Calculated properties

transition-state theory on rev-vdW-DF2//r²SCAN+rVV10 run on W (110), bare, HfCl4 adsorbed on a full inhibitor layer of 1-hexyne (bound by BuCCH → C6H9* + ½ H2; 5.4 per nm²), less one molecule per cell,, 1.48 nm² cell, gas at 10 Pa (remark: not checked against measurements; with estimated vibrations) finished: log10 of the fractional coverage of physisorbed or chemisorbed intact molecules in equilibrium with the gas at 250 °C, not counting reactions = -10.4
transition-state theory on HSE06-D3(BJ)//r²SCAN+rVV10 run on amorphous SiO2 with 4.1 OH per nm², (dimethylamino)dimethyl(3,3,3-trifluoropropyl)silane adsorbed, 1.45 nm² cell, gas at 10 Pa (remark: not checked against measurements; one patch of a glass that a learned potential made; the slab has a lower form) finished: log10 of the fractional coverage of physisorbed or chemisorbed intact molecules in equilibrium with the gas at 250 °C, not counting reactions = -4.2
transition-state theory on r²SCAN+rVV10 run on non-crystalline Si3N4 with 4.3 surface NH2 and 4.3 surface NH per square nanometer, bis(ethylbenzene)molybdenum adsorbed on a full inhibitor layer of acetylacetone (enol) (bound by Hacac + NH2* → C5H7O2* + NH3; 3.4 per nm²), less one molecule per cell,, 1.16 nm² cell, gas at 10 Pa (remark: not checked against measurements; crowded by its periodic images; one patch of a glass that a learned potential made; the slab has a lower form; with estimated vibrations) finished: log10 of the fractional coverage of physisorbed or chemisorbed intact molecules in equilibrium with the gas at 250 °C, not counting reactions = -6.3
transition-state theory on rev-vdW-DF2//r²SCAN+rVV10 run on Mo (110), bare, dicarbonyl(methylcyclopentadienyl)(nitrosyl)molybdenum adsorbed on a full inhibitor layer of bis(dimethylamino)dimethylsilane (bound by SiMe2(NMe2)2 → SiC6H17N2* + ½ H2; 2.0 per nm²), less one molecule per cell,, 1.54 nm² cell, gas at 10 Pa (remark: not checked against measurements; the adsorbed molecule has taken so much charge that it has all but reacted; with estimated vibrations) finished: log10 of the fractional coverage of physisorbed or chemisorbed intact molecules in equilibrium with the gas at 250 °C, not counting reactions = 0.0
transition-state theory on HSE06-D3(BJ)//r²SCAN+rVV10 run on amorphous Al2O3 surface with an OH density of 7.2 nm⁻², dicarbonyl(methylcyclopentadienyl)(nitrosyl)molybdenum adsorbed on a full inhibitor layer of acetylacetone (enol) (bound by Hacac + OH* → C5H7O2* + H2O; 3.6 per nm²), 1.11 nm² cell, gas at 10 Pa (remark: not checked against measurements; one patch of a glass that a learned potential made; the slab has a lower form; with estimated vibrations) finished: log10 of the fractional coverage of physisorbed or chemisorbed intact molecules in equilibrium with the gas at 250 °C, not counting reactions = -8.5
transition-state theory on r²SCAN+rVV10 run on Ru (0001), bare, tetrakis(ethylmethylamido)hafnium adsorbed on a full inhibitor layer of bis(dimethylamino)dimethylsilane (bound by SiMe2(NMe2)2 → SiC6H17N2* + ½ H2; 1.9 per nm²), 1.57 nm² cell, gas at 10 Pa (remark: not checked against measurements; with estimated vibrations) finished: log10 of the fractional coverage of physisorbed or chemisorbed intact molecules in equilibrium with the gas at 250 °C, not counting reactions = -9.5
transition-state theory on r²SCAN+rVV10 run on amorphous HfO2 surface with an OH density of 6.7 nm⁻², MoO2Cl2 adsorbed on a full inhibitor layer of aniline (bound by aniline + OH* → C6H6N* + H2O; 4.2 per nm²), less one molecule per cell,, 1.19 nm² cell, gas at 10 Pa (remark: not checked against measurements; one patch of a glass that a learned potential made; the adsorbed precursor has a lower state, perhaps behind a barrier; with estimated vibrations) finished: log10 of the fractional coverage of physisorbed or chemisorbed intact molecules in equilibrium with the gas at 400 °C, not counting reactions = -4.6
transition-state theory on r²SCAN+rVV10 run on bare TiN(100) slab, RuO4 adsorbed on a full inhibitor layer of CF3COOH (bound by CF3COOH → C2O2F3* + ½ H2; 5.6 per nm²), 1.78 nm² cell, gas at 10 Pa (remark: not checked against measurements; its electronic state is in doubt; with estimated vibrations) finished: log10 of the fractional coverage of physisorbed or chemisorbed intact molecules in equilibrium with the gas at 250 °C, not counting reactions = -9.4
transition-state theory on ωB97M-V//r²SCAN+rVV10 run on hydroxylated monoclinic ZrO2(-111) with 4.5 bridging OH nm⁻², HfCl4 adsorbed on a full inhibitor layer of (dimethylamino)trimethylsilane (bound by SiMe3(NMe2) + H* → SiC3H9* + C2H7N; 3.0 per nm²), less one molecule per cell,, 1.33 nm² cell, gas at 10 Pa (remark: not checked against measurements; with estimated vibrations) finished: log10 of the fractional coverage of physisorbed or chemisorbed intact molecules in equilibrium with the gas at 250 °C, not counting reactions = 0.0
transition-state theory on optB88-vdW//r²SCAN+rVV10 run on amorphous TiO2 with 4.1 OH per nm², (1-ethyl-1,4-cyclohexadiene)(ethylbenzene)ruthenium adsorbed, 1.46 nm² cell, gas at 10 Pa (remark: not checked against measurements; crowded by its periodic images; one patch of a glass that a learned potential made) finished: log10 of the fractional coverage of physisorbed or chemisorbed intact molecules in equilibrium with the gas at 250 °C, not counting reactions = -0.2
transition-state theory on rev-vdW-DF2//r²SCAN+rVV10 run on bare Cu(111), SiH2I2 adsorbed on a full inhibitor layer of butanethiol (bound by BuSH → C4H9S* + ½ H2; 6.1 per nm²), 1.48 nm² cell, gas at 10 Pa (remark: not checked against measurements; with estimated vibrations) finished: log10 of the fractional coverage of physisorbed or chemisorbed intact molecules in equilibrium with the gas at 400 °C, not counting reactions = -11.7